Computed values

Compound, Symmetry, System, Method, Remark, Result
beta-trisilicon tetranitride, -, "oxygen-for-nitrogen substitution adjacent to the nitrogen vacancy, on N bonded to 3 Si at 1.73 Å on average and N bonded to 3 Si at 1.74 Å on average, magnetization 0 μB per cell at charge 0 and 1 μB per cell at charge -1, not the lowest-energy form at charge -1", DD-r²SCAN, "from an extrapolated curve; such barriers missed their lab check, and real ones can be far lower", classical capture barrier from the configuration-coordinate curves (electron capture at charge 0) 0.25 eV
"indium gallium oxide (amorphous, 3 In per 1 Ga)", -, "In atom (bonded to 5 O at 2.04 to 2.30 Å), quenched, defect-free, sample ID 8", LAK on r²SCAN geometries, "such values missed their lab check, which had only other elements; a learned potential made the glass", quadrupole coupling C_Q of ¹¹⁵In -314 MHz
wurtzite beryllium monoxide, -, "beryllium vacancy, total magnetic moment 2 μB for q = 0 and 1 μB for q = -1", HISS, "the carrier changes its orbital on the way; such barriers missed their lab check, and real ones can be far lower", Marcus capture barrier (hole capture at charge -1) 0.16 eV
CH3 adsorbed on Ru(10-15) in the presence of 1.8 preadsorbed ethylbenzene molecules per nm², -, "1.69 nm² cell, PhEt: ethylbenzene", RPBE//rev-vdW-DF2, the same calculation in rev-vdW-DF2 missed its lab check on clean surfaces, adsorption energy (negative if bound) -1.71 eV
RhAl, Pm-3m, "I trapped at a vacancy of Rh, I next to 8 Al and 6 Rh, including the vacancy's formation, I taken from I2 gas, removed Rh referred to the pure element", PBEsol on rescaled r²SCAN geometries, not checked against measurements, solution energy (without zero-point energy) 7.00 eV; solution energy (with zero-point energy from r2SCAN) 7.02 eV
hydrogen-passivated Si0.5Ge0.5(100)-2×1 surface with a single H bonded to every dimer atom, -, "etch step H2O2(g) → H2O (near the surface, with no covalent bond to it) + O (on a further Ge and its neighbour Si), with the surface's Ge-Si parted (the first reaction of H2O2 near the Si-Si back bond of (*GeH)(*Si)2SiH), near the site: one Si that starts bonded to Si at 2.35, Ge at 2.38, Ge at 2.40 and Ge at 2.41 Å, 1.22 nm² cell", HSE06-D3(BJ)//r²SCAN+rVV10, r2SCAN+rVV10 missed its lab check on barriers; a structure isn't fully relaxed; another bond may react more easily; one random arrangement of the alloy, activation barrier (from the adsorbed state) 1.04 eV; transition-state energy (relative to the separated reactants) 0.76 eV; reverse barrier 2.57 eV; overall barrier (largest rise from any state to a later one) 1.04 eV
m-hafnium(IV) oxide, -, "lutetium-for-hafnium substitution adjacent to lithium at an interstitial site, charge +1, spin 1/2, about C1 symmetry, nucleus: Hf with 7 O at 2.04 to 2.22 Å, 2.14 Å from the atom with the most spin", r²SCAN on HSE06 geometries, the isotropic part lacks core polarization, isotropic ¹⁷⁷Hf hyperfine coupling a -17.2 MHz; axial ¹⁷⁷Hf hyperfine coupling b (A∥ = a + 2b) -0.57 MHz
a-In–Ga–Zn–O with cation ratio In:Ga:Zn = 5:1:6, -, "Zn atom (bonded to 4 O; 3.27 Å from the defect) at an O vacancy holding one H (charge +1; as H on metal; the missing O was bonded to 1 In and 2 Zn; nearest metals Zn at 1.9 Å, Zn at 2.0 Å, In at 2.3 Å, Zn at 2.8 Å and Zn at 3.1 Å)", r²SCAN, "not checked against measurements; a learned potential made the glass; includes a lasting rearrangement of the glass; without the cell's charged background, about 0.2 eV higher per unit of positive charge; with the core hole its sign may differ", initial-state Zn 1s binding-energy shift (relative to its element's mean in the defect-free film) 0.01 eV; initial-state Zn 1s binding-energy shift (relative to the same atom without the defect) 0.05 eV
diffusion of the pair of substitutional C and a vacancy on Si sites along the (131) twin boundary in C54 TiSi2, -, a < b < c, PBEsol, not checked against measurements, segregation energy from the same defect in bulk TiSi2 (negative if bound) -1.49 eV
adsorbate-free NiAl(110), -, "ordered monolayer of the phosphonic acid C6H2F5O3P (R-PO(OH)2 → RPO3H* + ½ H2, R = pentafluorophenyl), packing density 3.46 molecules/nm², 2 per supercell", BEEF-vdW on rev-vdW-DF2 geometries, not checked against measurements, "reaction energy per molecule (from the uncoated surface and the gas, negative if favourable) -2.20 eV; work function of the uncoated surface 4.91 eV"
monoclinic zirconium(IV) oxide, -, "germanium-for-zirconium substitution adjacent to a nitrogen-for-oxygen substitution, charge 0, spin 1/2, on the O site with 3 Zr at a mean 2.09 Å, about C1 symmetry, nucleus: O with 3 Zr at 2.03 to 2.17 Å, 3.01 Å from the atom with the most spin", PBEsol on HSE06 geometries, this charge is never the stable one, isotropic ¹⁷O hyperfine coupling a -3.51 MHz; axial ¹⁷O hyperfine coupling b (A∥ = a + 2b) -3.99 MHz; quadrupole coupling eQVzz/h of ¹⁷O -0.69 MHz; net spin on the atom (in its Voronoi cell) 0.026 electrons
"gallium zinc oxide (amorphous, 1 Ga per 2 Zn)", -, "O atom (bonded to 4 Zn; 2.90 Å from the defect) at an O vacancy holding one H (charge +1; as H on metal; the missing O was bonded to 1 Ga and 3 Zn; nearest metals Ga at 1.8 Å, Zn at 2.3 Å, Zn at 2.4 Å, Zn at 2.5 Å and Zn at 3.6 Å)", r²SCAN, "not checked against measurements; a learned potential made the glass; without the cell's charged background, about 0.2 eV higher per unit of positive charge; with the core hole its sign may differ", initial-state O 1s binding-energy shift (relative to its element's mean in the defect-free film) 0.01 eV; initial-state O 1s binding-energy shift (relative to the same atom without the defect) 0.24 eV
cubic BN (F-43m) with Se on 3.12% of the N sites (2.7×10²¹ cm⁻³), -, "periodic array of neutral dopants, at the undoped r2SCAN lattice, no spin-orbit coupling", HSE06 on r²SCAN geometries, not checked against measurements, shift on doping of the lowest level into which the conduction band edge splits -0.636 eV; spectral weight of the lowest level into which the conduction band edge splits 32 %; shift on doping of the second-lowest level into which the conduction band edge splits -0.174 eV; spectral weight of the second-lowest level into which the conduction band edge splits 66 %
O vacancy with 2 N in place of 2 O beside it near the interface of amorphous SiO2 on amorphous InGaZnO4, -, "a-InGaZnO4 side of interface 1, d = 2.2 Å", TASK, one site in one model; the glass itself may hold the carrier; the same calculation in HSE06 missed its lab check, transition level above valence band of amorphous InGaZnO4 (+2/+1) 0.33 eV; transition level above valence band of amorphous InGaZnO4 (+1/0) 0.86 eV
a-In–Ga–Zn–O with cation ratio In:Ga:Zn = 2:3:1, -, "In atom (bonded to 6 O; 3.78 Å from the defect) at an O vacancy with one H 2.9 Å away (charge -1; as H on metal; the missing O was bonded to 1 In and 2 Ga; the metals nearest to the vacant site are Ga at 1.4 Å, Ga at 1.6 Å, In at 2.2 Å, Ga at 2.8 Å and Ga at 3.5 Å)", HSE06 on r²SCAN geometries, "such values missed their lab check, which had only other elements; a learned potential made the glass; metals trap two of the electrons, and in HSE06 such forms are almost never as stable as charge +1", quadrupole coupling C_Q of ¹¹⁵In -231 MHz
SiH2Cl adsorbed on Si-terminated NiSi2(111) precovered with 15.6 Ni per nm², -, 1.15 nm² surface supercell, r²SCAN+rVV10//rev-vdW-DF2, the same calculation in rev-vdW-DF2 missed its lab check on clean surfaces, "formation energy (against SiH4(g), HCl(g) and H2(g)) -3.09 eV; change in adsorption energy from the clean surface (positive if weaker) -1.45 eV"
adsorbate-free Mo (110) facet, -, "C atom (bonded to 2 H, N and C; one of 4 alike) of intact adsorbed Hf(NEtMe)4, surface concentration Γ = 0.65 nm⁻²", PBEsol ΔSCF on r²SCAN+rVV10 geometries, "its lab check passed, but had no case like this", "core-level C 1s binding energy (from the Fermi level, calibrated to one measured line) 285.56 eV"
adsorbate-free Co (0001) facet, -, "surface Co atom (bonded to 9 Co, and to O and C of the adsorbate; 0.1 Å above the adsorbate-free surface's top heavy atom) beside the adsorbed product of the step OMe* → O* + CH3* (earlier: OMe is adsorbed alone), surface concentration Γ = 1.19 nm⁻²", r²SCAN on r²SCAN+rVV10 geometries, the product may have lower forms, "Bader charge of Co (ground state) 0.34 e; Bader charge of Co (with the core hole, counting its charge) 0.19 e; local spin moment of Co (ground state) 1.86 μB; local spin moment of Co (with the core hole) 0.56 μB"
hydrogen-passivated Si(100)-2×1 surface with one hydrogen atom on each dimer atom, -, "etch step (*Si)2(*SiH)SiBr + Br2(g) → (*Si)(*SiH)SiBr2 + *SiBr (Br2 breaking the Si-Si back bond), 1.18 nm² supercell", r²SCAN+rVV10, -, "change in the cell's outward dipole (after the step, with any gaseous product gone, from the surface before the step) -0.10 e Å"
pentatitanium trisilicide, P63/mcm, "vacancy-assisted beryllium migration, occupying the Ti lattice site, associated with a missing Ti atom", optB86b-vdW on r²SCAN geometries, not checked against measurements, solute-vacancy binding energy (positive if they attract) 0.08 eV
amorphous In-Ga-Zn oxide (In:Ga:Zn = 1:4:1), -, "Ga atom (bonded to 4 O; 3.95 Å from the defect) at interstitial H (charge -1; as a hydroxyl; nearest metals Zn at 2.3 Å, Ga at 2.3 Å, In at 2.5 Å, Ga at 2.8 Å and Ga at 3.0 Å)", HSE06 on r²SCAN geometries, "such values missed their lab check; a learned potential made the glass; metals trap two of the electrons, and in HSE06 such forms are almost never as stable as charge +1; the sign means little, as η is near 1", quadrupole coupling C_Q of ⁷¹Ga -9.8 MHz
4H-carborundum, -, "palladium-for-silicon substitution, 4H polytype, +2 charge state, Si site with 4 C neighbors at 1.89–1.90 Å", r²SCAN, such values missed their lab check; the frozen core may make Si's shifts 10 to 20% too large, initial-state Si 2p binding-energy shift from the perfect crystal (mean over 11 atoms 3.1 Å from the defect's centre) 0.78 eV
gallium monoarsenide, -, "iron at an interstitial site, net spin moment: 4 μB for charge +2, 3 μB for charge +1, metastable defect configuration for charge +2", r²SCAN, "one charge would lose its carrier to a band; from an extrapolated curve; such barriers missed their lab check, and real ones can be far lower", Marcus capture barrier (electron capture at charge +2) 2.10 eV; classical capture barrier from the configuration-coordinate curves (hole capture at charge +1) 0.22 eV; Marcus capture barrier (hole capture at charge +1) 0.22 eV
gas-phase dissociative ionization e⁻ + S(OiPr)2 → S(OiPr)⁺ + OiPr + 2 e⁻, -, -, CCSD(T)//ωB97X-D3(BJ), not checked against measurements, thermochemical threshold energy at 0 K 11.32 eV
aluminium nitride, -, "titanium-for-aluminum substitution adjacent to hydrogen at an interstitial site, charge -2, spin 1, about Cs symmetry, nucleus: Al with 4 N at 1.85 to 1.90 Å, 3.13 Å from the atom with the most spin", PBEsol on HSE06 geometries, the isotropic part lacks core polarization, isotropic ²⁷Al hyperfine coupling a 12.1 MHz; axial ²⁷Al hyperfine coupling b (A∥ = a + 2b) 0.30 MHz
bare (1-102) surface of α-Al2O3, -, "ordered monolayer of the thiol C8H18S (R-SH → RS* + H*, R = octyl, H* on a surface anion), packing density 2.74 molecules/nm², 2 per supercell", rev-vdW-DF2, -, number of gauche bonds in the tails 0 per cell; mean number of bonds to the surface 1 per molecule; mean bond length from the molecule's S to the surface's Al 2.30 Å
"reaction in which HF, acting with HCl, splits the Si–O bond of Si(CH3)2(OH)–OSi(OH)3 (a cluster model of a low-dielectric-constant organosilicate) in water", -, associative route in 1 M pre-associated etchant with 3 extra explicit solvent waters, LC-ωPBE-D3(BJ)/SMD//B3LYP-D4, this method missed its lab check, "Gibbs energy of the reactant complex relative to the separated reactants (25 °C) 3.3 kJ/mol; Gibbs energy of the first transition state relative to the separated reactants (Si-F forms and 2 H transfers, 25 °C) 46.9 kJ/mol; Gibbs energy of the intermediate relative to the separated reactants (adduct, 25 °C) 46.1 kJ/mol; Gibbs energy of the second transition state relative to the separated reactants (Si-O breaks and 2 H transfers, 25 °C) 58.2 kJ/mol; Gibbs energy of the product complex relative to the separated reactants (25 °C) -1.7 kJ/mol"
first transition state in the aqueous cleavage of the Si-H bond of Si(SiH3)(SnH3)(OH)-H (a cluster model of SiGeSn) by HF2⁻, -, "3 further explicit waters, etchant at 1 mol/L, associative path; at this point: Si-F forms", B3LYP-D4/C-PCM, -, Si-H distance (bond to the leaving group) 1.487 Å; magnitude of the imaginary frequency 122 cm-1; Si-F distance (forming bond) 2.147 Å; angle between the forming bond and the bond to the leaving group 80 degrees
substitutional defect Al_S in an unsupported 1T-HfS2 sheet one monolayer thick, -, -, r²SCAN+rVV10, depends on the cell's size; not checked against measurements, formation energy when neutral (from fcc Al and α-S) 4.99 eV
cadmium(II) telluride, -, "nickel-for-cadmium substitution, under the most favourable growth conditions for the dopant, Δμ_Ni = -0.01 eV and Δμ_Cd = -0.63 eV relative to the elemental phases", r²SCAN+rVV10 with HSE06 band edges, the defect may not keep this charge in a larger cell; not checked against measurements, formation energy with Fermi level at valence band top (charge +1) 0.98 eV
gallium(III) antimonide, -, "copper-for-gallium substitution, q = -2, n_def = 1 × 10²⁰ cm⁻³, no scattering by free carriers", PBEsol (partly with r²SCAN force constants) + T-matrix and Boltzmann transport, the same calculation in r2SCAN missed its lab check on dopants that give free carriers; the defect's scattering is probably a little low; the host's gap nearly or wholly closes in this functional, reduction of the lattice thermal conductivity at 300 K 19 %; added thermal resistivity at 300 K 7.7 m K/kW
*CH3CH2CH2CH3 → *CH3CH2CH2CH2 + *H over Ir(100), -, -, harmonic transition-state theory on rev-vdW-DF2, this method missed its lab check on barriers, "log10 of the forward rate constant in s⁻¹ (200 °C) 9.0; log10 of the forward rate constant in s⁻¹ (300 °C) 9.6; log10 of the forward rate constant in s⁻¹ (400 °C) 10.0; log10 of the backward rate constant in s⁻¹ (300 °C, per site at unit coverages) 6.2; log10 of the reaction probability per collision from the gas (300 °C) -1.1"